Computed values

Formula & Space group & Functional & Result \\
\hline
Sn6SeS5 & C2/m & r²SCAN+rVV10 & number of electrons in occupied 5s states per Sn atom 1.9; DOS-weighted average of E − E$_F$ over occupied Sn 5s states -6.33 eV; number of electrons in occupied 5p states per Sn atom 1.7; number of electrons in occupied 4p states per Se atom 4.5; DOS-weighted average of E − E$_F$ over occupied Se 4p states -3.87 eV; number of electrons in occupied 3p states per S atom 4.6 \\
GaZn$_2$Cu & Cmcm, No. 63 & r²SCAN & number of electrons in occupied 4p states per Ga atom 3.1; DOS-weighted average of E − E$_F$ over occupied Ga 4p states -4.11 eV \\
LaPt3As & P4/nmm & r²SCAN & number of electrons in occupied 4s states per As atom 1.5; DOS-weighted average of E − E$_F$ over occupied As 4s states -12.58 eV; number of electrons in occupied 4p states per As atom 3.5; DOS-weighted average of E − E$_F$ over occupied As 4p states -5.06 eV \\
Sn$_2$AlGaSr$_3$ & Imm2, No. 44 & r²SCAN & number of electrons in occupied 4s states per Ga atom 1.2; DOS-weighted average of E − E$_F$ over occupied Ga 4s states -6.80 eV; number of electrons in occupied 4p states per Ga atom 2.7; DOS-weighted average of E − E$_F$ over occupied Ga 4p states -2.50 eV; number of electrons in occupied 3p states per Al atom 2.5; DOS-weighted average of E − E$_F$ over occupied Al 3p states -2.68 eV \\
Zn$_5$Pd$_2$Rh & I4/mmm, No. 139 & r²SCAN & number of electrons in occupied 4d states per Rh atom 8.9; DOS-weighted average of E − E$_F$ over occupied Rh 4d states -2.38 eV; number of electrons in occupied 4d states per Pd atom 9.5; DOS-weighted average of E − E$_F$ over occupied Pd 4d states -3.24 eV; number of electrons in occupied 3d states per Zn atom 10; DOS-weighted average of E − E$_F$ over occupied Zn 3d states -7.54 eV \\
TaCr2 & Fd-3m & r²SCAN & number of electrons in occupied 5d states per Ta atom 3.9; DOS-weighted average of E − E$_F$ over occupied Ta 5d states -2.51 eV; number of electrons in occupied 3d states per Cr atom 5.2; DOS-weighted average of E − E$_F$ over occupied Cr 3d states -2.23 eV \\
SmSrKBr$_6$ & P$\bar{3}$1c, No. 163 & r²SCAN+rVV10 & number of electrons in occupied 3p states per K atom 6.0; occupied K 3p band center relative to the valence band maximum -11.62 eV; number of electrons in occupied 5d states per Sm atom 1.7; number of electrons in occupied 4p states per Br atom 5.6; occupied Br 4p band center relative to the valence band maximum -1.02 eV \\
C$_5$H$_6$ClN$_3$O$_3$ & P2$_1$/c, No. 14 & r²SCAN+rVV10 & number of electrons in occupied 2p states per C atom 2.6; occupied C 2p band center relative to the valence band maximum -5.55 eV; number of electrons in occupied 1s states per H atom 0.6; occupied H 1s band center relative to the valence band maximum -7.09 eV; number of electrons in occupied 2p states per O atom 4.5; occupied O 2p band center relative to the valence band maximum -3.27 eV \\
KH$_2$C$_{10}$O$_8$S$_4$ & P$\bar{1}$, No. 2 & r²SCAN & number of electrons in occupied 2p states per O atom 4.6; DOS-weighted average of E − E$_F$ over occupied O 2p states -4.48 eV; number of electrons in occupied 3p states per S atom 3.5; DOS-weighted average of E − E$_F$ over occupied S 3p states -5.03 eV \\
C10H7Cu3I2N2S & C2/m & r²SCAN+rVV10 & number of electrons in occupied 1s states per H atom 0.7; occupied H 1s band center relative to the valence band maximum -6.81 eV; number of electrons in occupied 3p states per S atom 4.3; occupied S 3p band center relative to the valence band maximum -4.54 eV; number of electrons in occupied 5p states per I atom 5.5; occupied I 5p band center relative to the valence band maximum -2.53 eV \\
Bi$_2$BaF$_{12}$ & P$\bar{1}$, No. 2 & r²SCAN+rVV10 & number of electrons in occupied 5p states per Ba atom 6.0; occupied Ba 5p band center relative to the valence band maximum -8.17 eV; number of electrons in occupied 6s states per Bi atom 0.9; occupied Bi 6s band center relative to the valence band maximum -7.44 eV; number of electrons in occupied 6p states per Bi atom 0.8; occupied Bi 6p band center relative to the valence band maximum -3.07 eV \\
LaFe2Al10 & Cmcm & r²SCAN & number of electrons in occupied 3p states per Al atom 2.2; DOS-weighted average of E − E$_F$ over occupied Al 3p states -4.02 eV \\
Cm$_5$O$_4$(SeO$_3$)$_2$Cl$_3$ & C2/m, No. 12 & r²SCAN & occupation number n_6d per Cm atom 1.1; occupied Cm 6d band center relative to the VBM -3.41 eV; occupation number n_5f per Cm atom 7.1; occupied Cm 5f band center relative to the VBM -1.34 eV; number of electrons in occupied 4p states per Se atom 2.0; occupied Se 4p band center relative to the valence band maximum -6.18 eV \\
Pb$_3$Zr$_5$Ge & P6$_3$/mcm, No. 193 & r²SCAN & number of electrons in occupied 4d states per Zr atom 3.1; DOS-weighted average of E − E$_F$ over occupied Zr 4d states -1.72 eV; number of electrons in occupied 6s states per Pb atom 1.4; DOS-weighted average of E − E$_F$ over occupied Pb 6s states -9.14 eV; number of electrons in occupied 6p states per Pb atom 2.9; DOS-weighted average of E − E$_F$ over occupied Pb 6p states -2.57 eV \\
Ga$_3$Co$_2$Sc & P6/mmm, No. 191 & r²SCAN & number of electrons in occupied 4p states per Ga atom 2.5; DOS-weighted average of E − E$_F$ over occupied Ga 4p states -4.02 eV \\
TlRb$_3$Cs$_2$Cl$_6$ & C2/m, No. 12 & r²SCAN+rVV10 & number of electrons in occupied 6p states per Tl atom 0.7; number of electrons in occupied 3p states per Cl atom 5.8; occupied Cl 3p band center relative to the valence band maximum -1.00 eV \\